Relaxed structures from a DFT study of interstitial O near the interface of SiO2 on the polar faces of 4H-SiC (model 3)

They can include metastable forms and reference structures, such as a clean host or a free molecule. Learned potentials proposed many of the starting structures, and made any amorphous part.

A periodic cell (C91H8O62Si119), relaxed in r2SCAN:
280
Lattice="11.0972 0 0 -0.4268 11.089 0 -0.2774 0.1456 26.3739" pbc="T T T"
C 4.111 4.5 0.608
C 3.272 7.486 0.579
C 0.035 0.056 0.735
C 8.026 0.795 0.666
C 5.023 1.528 0.694
C 1.955 2.188 0.745
C 10.124 3.016 0.717
C 7.118 3.765 0.674
C 1.149 5.225 0.737
C 5.503 9.649 0.665
C 9.292 5.97 0.779
C 6.307 6.711 0.75
C 0.33 8.175 0.781
C 8.508 8.987 0.813
C 2.41 10.413 0.828
Si 3.711 2.755 1.233
Si 9.769 1.267 1.264
Si 6.73 2.03 1.308
Si 0.721 3.502 1.326
Si 8.84 4.245 1.307
Si 5.84 4.986 1.301
Si 2.859 5.744 1.263
Si 8.025 7.207 1.332
Si 5.009 7.944 1.291
Si 4.184 10.887 1.273
Si -0.11 6.459 1.358
Si 2.026 8.66 1.362
Si 10.228 9.45 1.397
Si 7.17 10.188 1.359
Si 1.621 0.546 1.609
C 9.73 1.279 3.19
C 6.727 2.023 3.195
C 3.723 2.763 3.16
C 0.747 3.501 3.22
C 8.853 4.239 3.204
C 5.857 4.983 3.19
C 2.884 5.734 3.174
C -0.098 6.462 3.242
C 8.017 7.218 3.219
C 5.01 7.943 3.189
C 7.166 10.165 3.231
C 4.17 10.89 3.19
C 2.041 8.668 3.251
C 10.178 9.428 3.274
C 1.616 0.545 3.399
Si 6.302 0.299 3.842
Si 8.441 2.511 3.829
Si 5.438 3.258 3.816
Si 2.46 4.003 3.821
Si 7.577 5.478 3.829
Si 4.585 6.219 3.827
Si 6.725 8.434 3.84
Si 3.346 1.049 3.878
Si 0.313 1.795 3.897
Si 10.565 4.738 3.851
Si 1.611 6.946 3.864
Si 9.727 7.698 3.87
Si 3.745 9.17 3.853
Si 0.77 9.888 3.936
Si 8.881 10.655 3.864
C 6.308 0.296 5.737
C 8.443 2.514 5.729
C 5.45 3.258 5.717
C 2.47 4.001 5.726
C 10.577 4.74 5.746
C 7.584 5.477 5.727
C 4.594 6.219 5.726
C 6.729 8.429 5.736
C 3.338 1.046 5.765
C 0.328 1.789 5.777
C 1.617 6.951 5.757
C 9.725 7.696 5.761
C 3.748 9.174 5.75
C 0.768 9.902 5.809
C 8.876 10.649 5.756
Si 6.732 2.023 6.349
Si 5.874 4.985 6.349
Si 1.62 0.554 6.397
Si 9.72 1.286 6.378
Si 3.75 2.775 6.366
Si 0.766 3.515 6.377
Si 8.869 4.245 6.353
Si 2.896 5.722 6.371
Si -0.09 6.464 6.381
Si 8.015 7.202 6.364
Si 5.023 7.938 6.37
Si 2.049 8.67 6.403
Si 10.15 9.416 6.404
Si 7.165 10.15 6.367
Si 4.181 10.895 6.381
C 6.734 2.019 8.233
C 3.748 2.773 8.25
C 8.88 4.25 8.236
C 5.876 4.985 8.238
C 8.024 7.204 8.25
C 1.62 0.556 8.289
C 9.728 1.282 8.255
C 0.776 3.516 8.265
C 2.897 5.725 8.262
C -0.081 6.473 8.272
C 5.025 7.935 8.261
C 2.049 8.675 8.29
C 10.156 9.419 8.294
C 7.17 10.141 8.256
C 4.178 10.892 8.265
Si 7.167 3.751 8.844
Si -0.092 0.058 8.919
Si 8.02 0.781 8.865
Si 5.019 1.537 8.876
Si 2.055 2.284 8.914
Si 10.161 3.01 8.865
Si 4.167 4.49 8.89
Si 1.194 5.242 8.907
Si 9.309 5.981 8.882
Si 6.321 6.711 8.874
Si 3.321 7.439 8.919
Si 0.342 8.194 8.933
Si 8.455 8.915 8.919
Si 5.462 9.658 8.89
Si 2.472 10.402 8.911
C 8.022 0.768 10.741
C 10.169 3.007 10.739
C 7.174 3.749 10.713
C -0.092 0.066 10.825
C 5.013 1.535 10.763
C 2.062 2.292 10.823
C 4.162 4.492 10.787
C 1.194 5.249 10.806
C 9.326 5.986 10.771
C 6.332 6.713 10.755
C 3.315 7.436 10.828
C 0.352 8.206 10.847
C 8.472 8.904 10.836
C 5.467 9.651 10.78
C 2.472 10.406 10.803
Si 6.74 2.013 11.308
Si 8.894 4.247 11.316
Si 5.889 4.985 11.325
Si 1.627 0.561 11.432
Si 9.698 1.308 11.396
Si 0.76 3.526 11.405
Si 5.039 7.919 11.398
Si 7.18 10.135 11.408
Si 4.187 10.889 11.393
Si 3.778 2.781 11.472
Si 2.889 5.708 11.477
Si -0.074 6.48 11.459
Si 8.035 7.162 11.452
Si 2.059 8.696 11.479
Si 10.175 9.434 11.495
C 6.738 1.979 13.13
C 8.92 4.256 13.139
C 5.873 4.989 13.146
C 1.633 0.597 13.316
C 9.665 1.339 13.292
C 0.738 3.541 13.284
C 5.039 7.887 13.268
C 7.186 10.108 13.307
C 4.205 10.877 13.272
C 2.882 5.689 13.438
C -0.053 6.493 13.377
C 8.038 7.118 13.393
C 2.081 8.722 13.407
C 10.189 9.462 13.443
C 3.813 2.787 13.454
Si 6.341 0.306 13.796
Si 0.278 1.819 13.822
Si 3.385 1.028 13.92
Si 8.315 2.648 13.873
Si 5.67 3.299 13.912
Si 10.529 4.767 13.888
Si 7.557 5.266 13.902
Si 4.646 6.146 13.887
Si 6.744 8.349 13.89
Si 3.837 9.154 13.944
Si 8.863 10.712 13.915
Si 2.413 3.93 14.044
Si 1.655 7.001 14.03
Si 9.735 7.698 14.016
Si 0.828 10.002 14.06
C 7.192 3.727 15.129
O 6.39 0.423 15.418
O 0.128 1.913 15.43
O 3.443 0.854 15.547
O 10.218 4.84 15.52
O 4.836 5.934 15.507
H 9.743 7.684 15.498
O 6.572 8.185 15.507
O 8.842 11.126 15.549
O 4.093 9.102 15.591
O 2.08 3.665 15.682
O 1.746 7.202 15.669
O 1.04 10.248 15.709
H 7.194 3.719 16.215
O 8.136 10.068 16.291
Si 1.039 2.671 16.517
Si 5.431 8.79 16.511
Si 2.414 0.176 16.597
Si 6.671 10.78 16.673
Si 10.505 4.888 17.11
Si 4.674 6.064 17.103
Si 1.833 6.779 17.228
O 1.716 1.459 17.332
O 0.026 3.445 17.515
O 0.551 5.909 17.517
O 3.134 5.881 17.5
O 7.426 0.957 17.606
O 5.137 7.571 17.552
O 2.746 10.561 17.834
O 5.454 4.876 17.857
O 9.304 5.468 18.041
O 1.804 7.883 18.412
Si 7.361 1.577 19.06
O 6.929 3.133 19.072
Si 5.658 4.118 19.27
O 10.485 7.651 19.425
Si 2.564 10.541 19.448
Si 9.609 6.268 19.451
Si 0.882 8.24 19.712
O 8.804 1.463 19.787
O 4.409 3.206 19.755
O 1.122 9.854 19.821
O 6.284 0.662 19.862
O 8.157 6.683 20.013
O 3.788 9.6 19.968
O 3.062 0.934 20.113
O 10.406 5.187 20.381
O 5.952 5.257 20.378
O 5.89 7.94 20.512
Si 6.752 6.599 20.795
Si 3.785 2.182 20.86
Si 4.731 8.92 21.09
O 1.329 7.662 21.172
Si 8.951 1.641 21.383
Si 6.144 0.594 21.484
O 9.317 3.162 21.725
O 2.794 3.016 21.812
Si 10.274 4.455 21.816
O 4.918 1.572 21.861
O 5.447 10.143 21.904
O 10.076 0.665 21.994
O 3.806 8.019 22.045
O 7.53 1.2 22.065
O 2.651 5.661 22.102
Si 2.412 7.25 22.304
O 7.067 6.465 22.38
O 0.577 4.08 22.511
Si 2.179 4.225 22.675
O 9.542 5.498 22.783
O 8.744 9.643 23.254
Si 8.193 6.021 23.439
Si 9.496 11.067 23.441
O 1.994 7.598 23.869
O -0.124 11.043 24.094
O 2.631 4.197 24.247
O 8.682 7.287 24.299
Si 8.069 8.748 24.422
O 9.032 0.832 24.475
O 7.644 4.982 24.515
O 6.462 8.63 24.526
O 5.212 4.057 24.619
O 7.172 2.454 24.657
O 4.063 6.385 24.743
O 3.967 9.098 24.67
O 5.952 11.121 24.664
Si 3.166 7.723 25.042
Si 3.877 4.807 25.114
Si 7.592 1.005 25.189
Si 6.709 3.876 25.2
Si 5.384 9.681 25.184
Si 0.822 0.397 25.552
O 1.365 1.969 25.697
O 8.555 9.442 25.79
O 1.744 10.549 25.775
H 4.752 1.659 25.968
H 9.883 3.183 25.992
H 0.822 5.366 26.012
H 6.048 6.851 26.029
H 9.052 6.132 26.064
H 0.052 8.332 26.057

A periodic cell (C182H16O125Si238), relaxed in HSE06:
561
Lattice="10.6704 11.089 0 -11.524 11.089 0 -0.2774 0.1456 26.3739" pbc="T T T"
C 4.117 4.5 0.61
C 3.268 7.492 0.595
C 3.682 15.58 0.627
C 2.845 18.565 0.593
C 1.953 2.183 0.75
C -0.973 3.016 0.736
C -5.592 9.638 0.69
C 5.499 9.656 0.687
C -3.497 11.875 0.688
C 7.6 11.883 0.676
C -6.499 12.614 0.706
C 4.594 12.617 0.72
C -1.399 14.101 0.743
C -4.392 14.856 0.678
C 6.694 14.853 0.695
C 0.033 0.054 0.751
C 1.151 5.223 0.752
C -1.806 5.969 0.795
C -4.792 6.705 0.777
C 6.308 6.716 0.766
C 0.33 8.175 0.802
C -2.587 8.98 0.821
C 8.507 8.977 0.827
C -8.69 10.41 0.832
C 2.404 10.416 0.844
C -0.394 11.145 0.762
C 1.524 13.273 0.766
C 0.721 16.309 0.76
C -2.233 17.057 0.803
C -0.098 19.26 0.8
Si -7.814 13.842 1.238
Si 0.723 3.5 1.342
Si -2.257 4.244 1.327
Si 2.862 5.745 1.27
Si -6.092 7.936 1.313
Si 5.006 7.948 1.304
Si -6.914 10.882 1.284
Si 4.178 10.889 1.298
Si -1.758 12.353 1.288
Si 9.341 12.356 1.28
Si -4.791 13.118 1.316
Si 6.303 13.117 1.324
Si 3.279 13.839 1.259
Si -2.68 15.332 1.329
Si -5.679 16.074 1.305
Si 5.41 16.069 1.321
Si 2.431 16.827 1.28
Si -0.109 6.458 1.374
Si -3.074 7.204 1.354
Si 2.024 8.663 1.384
Si -0.872 9.447 1.417
Si -3.926 10.179 1.377
Si 7.171 10.186 1.37
Si 0.294 14.587 1.353
Si -0.537 17.545 1.378
Si -3.5 18.294 1.36
Si 1.6 19.745 1.374
Si -1.299 20.535 1.414
Si -9.902 11.633 1.623
Si 1.192 11.635 1.635
C 0.745 3.499 3.232
C -2.247 4.238 3.219
C 2.883 5.733 3.18
C -3.084 7.216 3.236
C -6.092 7.939 3.207
C 5.007 7.944 3.201
C -3.933 10.161 3.246
C 7.164 10.164 3.242
C -6.931 10.887 3.198
C 4.164 10.889 3.209
C -1.797 12.365 3.209
C 9.3 12.365 3.202
C -4.799 13.112 3.203
C 6.297 13.11 3.209
C 3.291 13.849 3.181
C -7.803 13.852 3.164
C 0.317 14.588 3.242
C -2.673 15.326 3.222
C -5.667 16.071 3.195
C 5.426 16.068 3.206
C 2.454 16.819 3.189
C -3.511 18.305 3.24
C -0.1 6.46 3.255
C 2.038 8.668 3.268
C -0.922 9.427 3.291
C -0.527 17.549 3.259
C 1.612 19.754 3.261
C -1.348 20.515 3.288
C -9.911 11.632 3.412
C 1.185 11.633 3.424
Si 2.458 4.003 3.825
Si -3.525 5.475 3.84
Si 4.583 6.218 3.831
Si -5.225 11.387 3.847
Si -3.087 13.599 3.841
Si 8.01 13.598 3.839
Si -6.089 14.347 3.819
Si 5.006 14.344 3.829
Si 2.028 15.09 3.838
Si -3.95 16.564 3.841
Si 4.152 17.304 3.84
Si 0.31 1.794 3.904
Si -0.535 4.737 3.86
Si 1.608 6.945 3.872
Si -1.374 7.697 3.882
Si -4.377 8.431 3.852
Si 6.721 8.434 3.851
Si -7.356 9.169 3.862
Si 3.741 9.17 3.867
Si -2.22 10.653 3.878
Si 8.877 10.653 3.873
Si 5.872 11.386 3.853
Si -8.18 12.138 3.882
Si 2.915 12.137 3.897
Si -0.119 12.883 3.915
Si -0.962 15.825 3.866
Si 1.181 18.033 3.875
Si -1.8 18.786 3.883
Si 0.34 20.975 3.945
Si 0.765 9.886 3.952
C 2.465 4.002 5.726
C -3.521 5.476 5.734
C 4.589 6.219 5.727
C -4.377 8.428 5.743
C 6.722 8.429 5.743
C -5.222 11.384 5.739
C 5.875 11.382 5.744
C -3.086 13.602 5.738
C 8.01 13.601 5.734
C -6.08 14.347 5.717
C 5.016 14.344 5.726
C 2.036 15.089 5.739
C -3.945 16.565 5.736
C 4.159 17.305 5.734
C 0.321 1.788 5.782
C -0.526 4.74 5.751
C 1.612 6.952 5.762
C -1.378 7.696 5.769
C -7.356 9.174 5.755
C 3.741 9.174 5.76
C 0.761 9.901 5.822
C -2.229 10.648 5.767
C 8.87 10.647 5.763
C -8.192 12.135 5.767
C 2.903 12.133 5.78
C -0.106 12.877 5.792
C -0.952 15.828 5.758
C 1.185 18.04 5.766
C -1.804 18.784 5.771
C 0.336 20.99 5.816
Si -4.799 13.112 6.347
Si -5.656 16.074 6.348
Si 0.761 3.515 6.375
Si -2.234 4.244 6.352
Si 2.89 5.722 6.37
Si -0.095 6.465 6.383
Si -3.09 7.201 6.366
Si -6.082 7.936 6.371
Si 5.017 7.937 6.373
Si 2.042 8.669 6.41
Si -0.954 9.415 6.412
Si -3.941 10.149 6.37
Si 7.159 10.148 6.371
Si -6.923 10.894 6.379
Si 4.174 10.893 6.388
Si -9.909 11.643 6.396
Si 1.185 11.642 6.409
Si -1.811 12.374 6.386
Si 9.288 12.373 6.379
Si 6.298 13.11 6.351
Si -7.78 13.864 6.362
Si 3.316 13.862 6.375
Si 0.332 14.603 6.389
Si -2.659 15.333 6.359
Si 5.44 16.072 6.351
Si 2.461 16.809 6.378
Si -0.522 17.553 6.39
Si -3.515 18.289 6.368
Si 1.617 19.758 6.408
Si -1.379 20.503 6.409
C -2.225 4.249 8.23
C -3.081 7.203 8.247
C -4.799 13.108 8.229
C 6.298 13.104 8.232
C -7.784 13.863 8.242
C -2.648 15.339 8.24
C -5.656 16.076 8.233
C 5.439 16.072 8.236
C 0.769 3.516 8.259
C 2.889 5.726 8.258
C -0.088 6.476 8.269
C -6.084 7.932 8.258
C 5.016 7.935 8.261
C -9.055 8.674 8.293
C 2.038 8.675 8.297
C -0.951 9.421 8.3
C -3.938 10.14 8.255
C 7.163 10.139 8.258
C -6.929 10.891 8.259
C 4.169 10.89 8.27
C -9.911 11.644 8.286
C 1.182 11.643 8.3
C -1.804 12.369 8.259
C 9.294 12.369 8.252
C 3.311 13.859 8.255
C 0.339 14.602 8.276
C 2.459 16.812 8.267
C -0.514 17.562 8.278
C -3.506 18.292 8.251
C -1.374 20.506 8.298
Si -3.938 3.748 8.833
Si -4.364 14.842 8.831
Si -0.098 0.057 8.915
Si 2.047 2.285 8.906
Si -0.943 3.009 8.854
Si 4.158 4.49 8.88
Si 1.185 5.243 8.898
Si -1.795 5.98 8.871
Si -4.785 6.71 8.865
Si 6.314 6.714 8.868
Si 3.312 7.44 8.917
Si 0.33 8.196 8.938
Si -2.651 8.915 8.917
Si -5.648 9.656 8.881
Si 5.454 9.657 8.89
Si -8.633 10.402 8.909
Si 2.462 10.402 8.916
Si -0.531 11.146 8.93
Si -3.512 11.87 8.859
Si 7.587 11.868 8.859
Si -6.516 12.625 8.864
Si 4.583 12.624 8.876
Si 1.618 13.371 8.921
Si -1.374 14.092 8.875
Si 3.729 15.576 8.889
Si 0.758 16.327 8.913
Si -2.222 17.071 8.884
Si 2.885 18.526 8.92
Si -0.089 19.282 8.937
Si -3.075 20.003 8.919
C -0.936 3.006 10.722
C -3.932 3.746 10.696
C -4.775 6.711 10.74
C -3.517 11.857 10.729
C 7.588 11.855 10.731
C -6.524 12.623 10.745
C -4.358 14.844 10.692
C -5.2 17.808 10.746
C 4.151 4.492 10.77
C 1.182 5.251 10.791
C -1.776 5.984 10.753
C 3.305 7.439 10.822
C -2.639 8.904 10.828
C -5.649 9.647 10.765
C 5.458 9.652 10.779
C -8.633 10.406 10.801
C 2.461 10.407 10.808
C -11.624 11.155 10.816
C -0.537 11.155 10.838
C 4.575 12.622 10.759
C -9.471 13.382 10.81
C 1.624 13.378 10.827
C -1.372 14.083 10.752
C 3.722 15.576 10.78
C 0.753 16.331 10.81
C -2.206 17.079 10.772
C 2.879 18.52 10.828
C -0.076 19.294 10.849
C -3.059 19.992 10.833
C 0.334 8.211 10.853
Si -2.211 4.246 11.29
Si -5.218 4.981 11.3
Si -4.798 13.11 11.272
Si 6.304 13.1 11.289
Si -2.641 15.338 11.305
Si -5.645 16.077 11.296
Si -1.407 1.31 11.38
Si 0.748 3.527 11.385
Si -0.085 6.479 11.45
Si -3.07 7.157 11.427
Si -6.068 7.914 11.385
Si 5.029 7.921 11.391
Si -3.939 10.137 11.381
Si 7.173 10.135 11.398
Si -6.918 10.891 11.383
Si 4.178 10.89 11.393
Si 1.184 11.65 11.435
Si -9.906 11.653 11.419
Si -1.855 12.383 11.422
Si 0.316 14.606 11.408
Si 2.876 5.709 11.456
Si -9.037 8.698 11.483
Si 2.045 8.698 11.474
Si -0.947 9.439 11.508
Si -7.756 13.871 11.455
Si 3.34 13.867 11.47
Si 2.45 16.791 11.474
Si -0.508 17.57 11.459
Si -3.502 18.254 11.453
Si -1.354 20.523 11.484
C -2.186 4.255 13.107
C -5.234 4.983 13.113
C -4.803 13.089 13.08
C 6.301 13.066 13.106
C -2.614 15.352 13.125
C -5.662 16.084 13.109
C -1.444 1.344 13.272
C 0.725 3.543 13.259
C -3.064 7.106 13.349
C -6.061 7.877 13.258
C 5.027 7.889 13.263
C -3.953 10.111 13.255
C 7.18 10.109 13.295
C -6.897 10.886 13.266
C 4.199 10.877 13.277
C -9.901 11.691 13.3
C 1.185 11.685 13.317
C -1.911 12.397 13.346
C 0.286 14.615 13.286
C 2.865 5.689 13.402
C -0.063 6.491 13.37
C -9.003 8.729 13.417
C 2.062 8.726 13.395
C -7.719 13.879 13.429
C 3.378 13.872 13.449
C 2.443 16.769 13.433
C -0.484 17.586 13.376
C -3.506 18.211 13.4
C -1.338 20.55 13.425
C -0.944 9.467 13.468
Si 0.267 1.825 13.803
Si -2.794 2.653 13.839
Si 4.627 6.139 13.843
Si -4.349 8.35 13.831
Si -5.192 11.426 13.764
Si 5.915 11.399 13.788
Si -0.185 12.893 13.833
Si -3.239 13.751 13.845
Si -0.585 4.763 13.868
Si -3.551 5.263 13.861
Si 6.723 8.363 13.896
Si 3.819 9.152 13.935
Si 8.86 10.712 13.884
Si -8.152 12.122 13.902
Si 2.942 12.113 13.917
Si -5.87 14.396 13.869
Si 5.236 14.387 13.883
Si -1.008 15.859 13.881
Si -3.986 16.358 13.877
Si 4.213 17.223 13.861
Si 2.402 3.933 14.006
Si 1.648 7.002 14.013
Si -1.381 7.687 14
Si -7.23 9.163 13.953
Si -10.273 10.007 14.044
Si -2.318 10.667 13.99
Si 1.967 15.006 14.035
Si 1.229 18.095 14.029
Si -1.799 18.79 14.005
Si 0.804 10.001 14.055
C -3.914 3.731 15.087
C -4.361 14.821 15.088
O 0.119 1.939 15.408
O 6.013 11.538 15.405
O -5.066 11.651 15.379
O -0.339 12.969 15.443
O -0.926 4.816 15.494
O 4.801 5.884 15.453
H -1.399 7.656 15.482
O -4.379 8.242 15.454
O 6.549 8.279 15.52
O 8.863 11.137 15.511
O -8.093 11.937 15.525
O 2.997 11.932 15.541
O -1.32 15.935 15.51
O 4.435 17.002 15.472
H -1.791 18.792 15.487
O 2.081 3.67 15.638
O 1.782 7.208 15.646
O -6.855 9.135 15.584
O 4.061 9.088 15.577
O -2.637 10.685 15.625
O -10.077 10.263 15.688
O 1.011 10.253 15.7
O 1.624 14.729 15.664
O 1.342 18.304 15.665
H -3.908 3.725 16.171
H -4.363 14.811 16.172
O 8.195 10.174 16.345
Si -3.985 11.099 16.446
Si 1.043 2.692 16.483
Si -5.534 8.729 16.476
Si 5.337 8.689 16.517
Si 0.584 13.747 16.508
Si -9.131 11.277 16.575
Si 1.964 11.26 16.589
Si 6.811 11.013 16.69
Si 4.602 5.955 17.043
Si -0.619 4.894 17.078
Si -1.014 15.985 17.094
Si 4.28 17.121 17.068
Si 1.821 6.757 17.2
Si 1.429 17.864 17.22
O -4.791 9.938 17.259
O 1.271 12.544 17.322
O -9.813 12.57 17.299
O 3.064 5.768 17.445
O 0.47 5.986 17.427
O 5.867 9.924 17.425
O 0.059 3.485 17.491
O 5.04 7.448 17.5
O -5.868 7.514 17.487
O -3.623 12.272 17.476
O 7.159 12.328 17.527
O -0.422 14.533 17.498
O 0.156 16.978 17.487
O 2.742 16.982 17.476
O 2.698 10.542 17.822
O -8.407 10.554 17.812
O -6.098 15.876 17.762
O 5.042 15.925 17.826
O -2.202 16.588 18.021
O -1.802 5.433 18.051
O 1.835 7.819 18.422
O 1.39 18.948 18.418
Si -3.941 12.749 18.964
Si 7.044 12.778 19.046
O -4.525 14.253 18.996
O 6.576 14.314 19.158
Si -5.838 15.173 19.189
Si 5.244 15.223 19.267
O -0.591 7.617 19.43
Si -8.543 10.544 19.424
Si 2.565 10.526 19.435
Si -1.907 17.361 19.444
O -1.019 18.734 19.436
Si -1.491 6.248 19.45
O -7.09 14.262 19.649
Si 0.906 8.198 19.713
O -5.007 11.767 19.7
O 4.006 14.277 19.706
Si 0.477 19.309 19.721
O -9.958 9.83 19.837
O 1.142 9.811 19.822
O 5.969 11.806 19.773
O 8.476 12.606 19.778
O -2.551 12.712 19.794
O -7.287 9.639 19.923
O 3.807 9.607 19.942
O -2.946 6.682 19.981
O -3.357 17.769 20.01
O -8.493 12.034 20.073
O 2.629 12.016 20.089
O -5.569 16.329 20.28
O -0.722 5.177 20.406
O -5.191 5.294 20.36
O -1.118 16.26 20.351
O -5.206 7.934 20.488
O 5.882 7.888 20.528
Si -4.343 6.603 20.774
Si -7.711 13.269 20.776
Si 3.378 13.262 20.815
Si -4.769 17.64 20.772
Si -6.334 8.958 21.035
Si 4.758 8.93 21.057
O 1.354 7.624 21.172
O 0.939 18.716 21.169
Si -5.266 11.703 21.31
Si 5.781 11.698 21.385
Si 8.593 12.702 21.382
Si -2.497 12.803 21.4
O -6.522 12.64 21.677
O -1.639 3.093 21.782
Si -0.771 4.44 21.84
O -5.547 10.179 21.767
O 5.529 10.157 21.802
O 4.533 12.639 21.774
O -8.634 14.134 21.772
O 2.422 14.12 21.785
O -2.141 14.302 21.835
Si -1.193 15.604 21.822
O -7.276 8.11 22.027
O 9.648 11.651 21.987
O -1.419 11.785 22.026
O -3.945 12.344 21.989
O 7.139 12.314 22.016
O 2.762 5.694 22.11
O 3.809 8.103 22.055
O 2.348 16.774 22.099
O -3.989 6.446 22.347
Si 2.453 7.272 22.308
Si 2.047 18.356 22.294
O -4.455 17.419 22.351
O 0.671 4.141 22.475
O 0.229 15.253 22.47
Si 2.273 4.25 22.645
Si 1.83 15.343 22.647
O -1.546 5.413 22.842
O -1.902 16.697 22.754
O 8.803 9.55 23.287
O -2.36 9.677 23.284
Si -2.89 6.016 23.437
Si -3.309 17.047 23.417
Si 9.499 11.002 23.451
Si -1.606 11.098 23.468
O 2.009 7.611 23.867
O 1.616 18.671 23.861
O -11.225 11.049 24.116
O -0.136 11.062 24.131
O 2.705 4.191 24.221
O 2.24 15.281 24.227
O -2.368 7.3 24.25
O -2.977 18.306 24.349
Si -3.009 8.743 24.433
O -3.726 15.901 24.447
Si -3.476 19.806 24.448
O -3.504 5.047 24.545
O 6.442 8.702 24.522
O 8.566 11.836 24.458
O -2.505 11.959 24.489
O -4.609 8.582 24.564
O -6.243 15.265 24.613
O -7.103 9.067 24.694
O 3.948 9.131 24.701
O -5.111 11.054 24.68
O 5.896 11.181 24.702
O -4.483 13.474 24.694
O 6.836 13.58 24.674
O 4.792 15.096 24.655
O 4.061 6.42 24.769
O 3.663 17.451 24.775
Si 3.91 4.838 25.116
Si -7.908 7.697 25.056
Si 3.16 7.748 25.058
Si 3.466 15.873 25.131
Si -5.689 9.636 25.214
Si 5.361 9.724 25.205
Si -3.946 12.067 25.213
Si 7.158 12.103 25.198
Si -4.778 14.949 25.198
Si 6.298 14.974 25.221
Si -10.705 11.487 25.571
Si 0.391 11.494 25.585
O 1.361 1.967 25.725
O 0.937 13.06 25.74
O -2.533 9.416 25.814
O 8.562 9.38 25.817
O -9.357 10.555 25.799
O 1.736 10.559 25.811
H -1.217 3.184 26.013
H 0.819 5.363 26.028
H 6.051 6.867 26.045
H -6.765 12.743 25.982
H 4.318 12.748 25.996
H -1.639 14.27 26.02
H 0.391 16.445 26.036
H -2.052 6.135 26.08
H -5.05 6.845 26.057
H 0.053 8.334 26.079
H -2.482 17.222 26.087
H -0.378 19.416 26.077
